First-principles data

Task: estimate the PBE+D3(BJ) result for a two-dimensional crystal of BiSbSTe$_{2}$ (bilayer, one layer rotated by 180°, Te directly above Te) (remark: doubtful).
Answer: IP 5.91 eV

Q: What does DFT-PBE give for CaH$_{2}$ (Fm$\bar{3}$m, no. 225)?
A: The formation enthalpy is -0.55 eV per atom.
In the lab, CaH2 (orthorhombic, Pnma) shows a formation enthalpy of -188.7 kJ/mol, or -0.6519 eV/atom (298 K).